Computed values

Ca4SnS5 (space group I4) | r²SCAN + SOC | SOC-induced valence-band spin splitting: 0.00 meV | spin splitting ΔCB: 0.00 meV